| Formula | System | Functional | QTAIM (Bader) charge of the reacting Ga atom at the transition state [e] | QTAIM (Bader) charge of the reacting N atom at the transition state [e] | QTAIM (Bader) charge of the reacting O atom at the transition state [e] | QTAIM (Bader) charge of the reacting H atom at the transition state [e] |
|---|---|---|---|---|---|---|
| hydroxylated bixbyite In2O3(111), with 3.4 bridging OH per nm² | reaction O-Ga(NMe2)2* + H2O → O-Ga(NMe2)(OH)* + HNMe2 (co-reactant's ligand exchange; following O-H* + Ga(NMe2)3 → O-Ga(NMe2)2* + HNMe2; the grafted Ga is bonded to two O of the surface), 1.78 nm² cell | r²SCAN+rVV10 | 1.83 | -1.21 | -1.23 | 0.56 |